r²SCAN+D3(BJ) run on SnInAu (space group P42/mmc, tetragonal) (remark: doubtful: it includes the strain energy of another functional's geometry) finished: relative energy vs. the F-43m polymorph = 1.11 meV/atom